Simulation summary

| formula | system | theory | remark | avg. bond length (stretching bonds) [Å] |
|---|---|---|---|---|
| low-cristobalite SiO2(101) (single-silanol coverage: 4.9 nm⁻²) | band of the Hf-Cl stretch of Cl bonded to Hf (mixed with the torsion of OH bonded to Si; one mode per cell) at the reacting site after the step O-HfCl3* + O → O-HfOCl2* + Cl (earlier: HfCl4 binds at O-H and loses Cl as HCl), lateral cell size 1.6 nm² | rev-vdW-DF2 | the product may have lower forms | 2.378 |
| β-Si3N4(0001) with 6.0 NH2/nm² and 6.0 NH/nm² | band of the N-H stretch of weakly hydrogen-bonded NH bonded to two Si (one mode per cell) at the reacting site after the step N-H* + HfCl4 → N-HfCl3* + HCl, lateral cell size 1.5 nm² | rev-vdW-DF2 | the product may have lower forms | 1.024 |